First-principles data

crystal, symmetry, system, functional, result
hafnium copper carbide Hf₃CuC, Cmcm, -, GGA-PBEsol, density of states N(E) averaged over approximately EF ± 0.2 eV 0.474 states/eV per atom; G_VRH 83.36 GPa; E_Hill 212.8 GPa; νH 0.276; longitudinal wave speed cL in a polycrystal 4.616 km s⁻¹; polycrystalline transverse sound velocity 2.566 km s⁻¹
zirconium titanium nitride Zr₂TiN, P6₃/mmc, "(112̄0) slab, film thickness 7.9 Å", LDA, E_vac − EF 3.3 eV
zirconium cobalt silicide ZrCo₃Si₂, P6/mmm, "Sn incorporated on the Si sublattice, site fraction 1/12", LDA, density of states N(E) averaged over approximately EF ± 0.4 eV 0.728 states/eV per atom
InGa₂Sn intermetallic, P4/nmm, "(1 0 0) slab, film thickness 9.8 Å", GGA-PBEsol, E_vac − EF 3.9 eV
PtSe, R-3m, -, rev-vdW-DF2, density of states N(E) averaged over approximately EF ± 0.4 eV 0.536 states/eV per atom
AuIn2, Fm-3m, "Mn substituting for In, 1 in 16", r²SCAN, cell length a 6.543 angstrom; mean dopant–neighbour distance over the 4 closest atoms 2.787 angstrom; relative variation of the volume per atom -1.001 %
CdSn₂Se₂S, I4/mmm, -, LDA, calculated bandgap 0.0 eV
lanthanum nickel antimonide La₂NiSb, Pnma, "(0 1 0) slab, film thickness 11.2 Å", r²SCAN, density of states N(E) averaged over approximately EF ± 0.2 eV 0.800 states/eV per atom
GeSi6, R-3m, -, HSE, calculated maximum bandgap in the neighbourhood of the Fermi energy 1.088 eV; calculated E_gap (HOMO-LUMO) 1.088 eV
Zr₃Ir₂PdAl₃ intermetallic, -, "(101̄0) surface slab, thickness ≈ 12 Å, indices referred to the ordered cell", r²SCAN, calculated bandgap 0.0 eV
CaIrAl4Si2, P4/mmm, "Ni substituting for Si, 1 in 8", HSE, density of states N(E) averaged over approximately EF ± 0.4 eV 0.232 states/eV per atom
Na2ThP2, P-3m1, "As substituting for P, 1 in 18", HSE, calculated maximum bandgap in the neighbourhood of the Fermi energy 2.005 eV; calculated E_gap (HOMO-LUMO) 2.005 eV